When Al2Ge2O7 (P-1) is calculated with HSE06, the theoretical least direct gap is 5.35 eV and the theoretical band gap with spin-orbit coupling is 5.32 eV.